First-principles data

H loss from CHNH* to give CNH* and H* on Si-terminated C49-TiSi2(021) (a axis shortest, b axis longest) | harmonic transition-state theory on optB88-vdW//rev-vdW-DF2 (remark: the same calculation in rev-vdW-DF2 missed its lab check on barriers) | log10 of the forward rate constant in s⁻¹ (200 °C) 6.4 | log10 of the forward rate constant in s⁻¹ (300 °C) 7.5 | log10 of the forward rate constant in s⁻¹ (400 °C) 8.3 | log10 of the backward rate constant in s⁻¹ (300 °C, per site at unit coverages) 9.2
chlorine loss from adsorbed SiCl2 (SiCl2* → SiCl* + Cl*) on the Ni/Si-terminated NiSi(010) slab with bulk axes b < a < c | harmonic transition-state theory on r2SCAN+rVV10//rev-vdW-DF2 (remark: the same calculation in rev-vdW-DF2 missed its lab check on barriers; the surface itself rearranges) | log10 of the forward rate constant in s⁻¹ (200 °C) 7.1 | log10 of the forward rate constant in s⁻¹ (300 °C) 8.1 | log10 of the forward rate constant in s⁻¹ (400 °C) 8.8 | log10 of the backward rate constant in s⁻¹ (300 °C, per site at unit coverages) 4.8 | log10 of the reaction probability per collision from the gas (300 °C) 0.0
SiF3CH3* dissociation to CH3* + SiF3* on NbSi2(10-12)-Si | harmonic transition-state theory on RPBE//rev-vdW-DF2 (remark: the surface itself rearranges; a much lower path may exist; DFT didn't follow the whole path) | log10 of the forward rate constant in s⁻¹ (200 °C) -7.2 | log10 of the forward rate constant in s⁻¹ (300 °C) -4.0 | log10 of the forward rate constant in s⁻¹ (400 °C) -1.8 | log10 of the backward rate constant in s⁻¹ (300 °C, per site at unit coverages) -2.6 | log10 of the reaction probability per collision from the gas (300 °C) -20.5
reaction Ru(cymene)(chd)* → Ru(cyclo[C(CH(CH3)2)CHCHC(CH2)CHCH])(chd)* + H* on Ru(0001) precovered with 5.7 NH per nm², 1.59 nm² cell, chd: 1,3-cyclohexadiene, cymene: p-cymene | harmonic transition-state theory on r2SCAN+rVV10//rev-vdW-DF2 (remark: the same calculation in rev-vdW-DF2 missed its lab check on clean surfaces' barriers; may be too fast, as any rise to the separated fragments isn't counted) | log10 of the forward rate constant in s⁻¹ (200 °C) 8.0 | log10 of the forward rate constant in s⁻¹ (300 °C) 8.7 | log10 of the forward rate constant in s⁻¹ (400 °C) 9.1
surface reaction CHC(ads) → CH(ads) + C(ads) on Ni-terminated δ-Ni2Si(100) (indexed with b < a < c) | harmonic transition-state theory on RPBE//rev-vdW-DF2 | log10 of the forward rate constant in s⁻¹ (200 °C) -8.4 | log10 of the forward rate constant in s⁻¹ (300 °C) -4.8 | log10 of the forward rate constant in s⁻¹ (400 °C) -2.2 | log10 of the backward rate constant in s⁻¹ (300 °C, per site at unit coverages) 4.9
CH3CH2CH2(a) → CH3CHCH2(a) + H(a) on CoSi(100)-Co/Si | harmonic transition-state theory on r2SCAN+rVV10//rev-vdW-DF2 (remark: the same calculation in rev-vdW-DF2 missed its lab check on barriers; the slab's lower magnetic state isn't used) | log10 of the forward rate constant in s⁻¹ (200 °C) 5.8 | log10 of the forward rate constant in s⁻¹ (300 °C) 7.1 | log10 of the forward rate constant in s⁻¹ (400 °C) 8.1 | log10 of the backward rate constant in s⁻¹ (300 °C, per site at unit coverages) 7.9
reaction Mo(N(CH3)2)2(NH2)* → Mo(N(CH3)2)2* + NH2* on Mo/N-terminated β-Mo2N(001) | harmonic transition-state theory on rev-vdW-DF2 (remark: this method missed its lab check on barriers) | log10 of the forward rate constant in s⁻¹ (200 °C) 4.6 | log10 of the forward rate constant in s⁻¹ (300 °C) 5.8 | log10 of the forward rate constant in s⁻¹ (400 °C) 6.7 | log10 of the backward rate constant in s⁻¹ (300 °C, per site at unit coverages) 5.6
the reaction Ta((CH3)3CN)(NH2)* → Ta(NH2)* + (CH3)3CN* on N-terminated ε-TaN(10-11) | harmonic transition-state theory on r2SCAN+rVV10//rev-vdW-DF2 (remark: the same calculation in rev-vdW-DF2 missed its lab check on barriers) | log10 of the forward rate constant in s⁻¹ (200 °C) 0.9 | log10 of the forward rate constant in s⁻¹ (300 °C) 3.1 | log10 of the forward rate constant in s⁻¹ (400 °C) 4.6 | log10 of the backward rate constant in s⁻¹ (300 °C, per site at unit coverages) 5.5